Within HSE, $\mathrm{Cl_{i}}$ in ordered ZnSe$_{0.25}$S$_{0.75}$ [P$\bar{4}$3m, No. 215] (alloy with ordered site occupancies) is found to have a Cl–Zn nearest-neighbour bond length for charge -1 of 2.35 Å.